With GGA-PBE, we obtain for a two-dimensional (2D) nanosheet of BiSbS3 a highest zone-centre vibration of the computed cell of 317.6 cm⁻¹ and an energy of mixing from Sb2S3 and Bi2S3 as such sheets of 7.492 meV/atom.
With PBE+D3(BJ), we obtain for the S_Se defect (next to 3 Bi) in MnBi2Se2Te2 (No. 1) (1 in 8) a lattice constant a of 4.144 Å, a lattice constant b of 4.155 Å, a lattice constant c of 13.16 Å, a mean distance from the doped site to its 3 nearest neighbours of 2.751 Å and a change in volume per atom of -0.598 %.
Calculations on the (100) surface plane of ReCoB (No. 62) (11.1 Å film) with r²SCAN yield a density of states within about 0.2 eV of the Fermi level of 0.723 states/eV per atom.
With r²SCAN, we obtain for the (001) surface plane of ReSTe (No. 216) (15.0 Å film) a work function of 4.79 eV.
Calculations on a two-dimensional (2D) nanosheet of Hf3ZrSe8 (No. 12) (1 layer) with r2SCAN+rVV10 yield a calculated smallest direct gap of 0.924 eV.
With GGA-PBEsol, we obtain for Be2CdZnTe2Se2 (No. 8) a mean distance from Te to its 2 nearest neighbours of 2.428 Å and a mean distance from Se to its 2 nearest neighbours of 2.324 Å.
With GGA-PBEsol, we obtain for the (100) surface of ZrS2 (Pca21) (6.4 Å film) a surface energy of 1.06 J/m2.
With MACE-MPA-0 (machine-learned potential), we obtain for the (11-20) surface of Ga2AsSb (P3m1) (4.2 Å film) a surface energy of 0.39 J/m2.
Calculations on C substituting for Si (next to 2 Ni, 4 Pd and 4 Si) in PdNiSi2 (Pmm2) (12.5% C) with optB88-vdW yield a density of states within about 0.4 eV of the Fermi level of 0.319 states/eV per atom.
Calculations on the (11-20) surface plane of Ga2NAs (No. 156) (7.1 Å film) with GGA-PBEsol yield a mean distance to the nearest neighbour of 2.031 Å, a distance between the film's outermost nuclei of 6.647 Å and a shortest distance between two atoms of 1.864 Å.
Calculations on Au substituting for Mg in akimotoite (MgSiO3) (R-3) (1 in 14) with r²SCAN yield a net spin moment of the cell of 1 μB and a largest spin moment on one atom of 0.455 μB.
Calculations on the (110) surface of LaAu (Pm-3m) (10.5 Å film) with GGA-PBE yield a density of states within about 0.2 eV of the Fermi level of 0.965 states/eV per atom.
With GGA-PBE, we obtain for Cd3WN4 (No. 31) (remark: doubtful: it includes the strain energy of another functional's geometry) a formation energy of 0.04 eV/atom.
With DFT-LDA, we obtain for the As_Si defect (site 3 of 11) in GeSi11 (No. 156) (1 in 33) a substitution energy of 0.42 eV.
With rVV10, we obtain for Zr10AlGaSn6 (No. 162) a density of states within about 0.4 eV of the Fermi level of 0.620 states/eV per atom.
Calculations on the (11-20) surface plane of Al2GaNP2 (No. 156) (5.5 Å film) with PET-OMAD-S (machine-learned potential) yield a surface energy of 0.83 J/m2.